Computed values

clean ruthenium (0001) surface, reaction AlEt3 → AlEt2* + Et* (AlEt3 = triethylaluminium) at a full inhibitor layer of butanethiol (bound by BuSH → C4H9S* + ½ H2; 5.7 per nm²), less one molecule per cell,, 1.57 nm² periodic slab model by optB88-vdW//r2SCAN+rVV10 (remark: not checked against measurements) -> reaction energy before product desorption, relative to the separated reactants -0.37 eV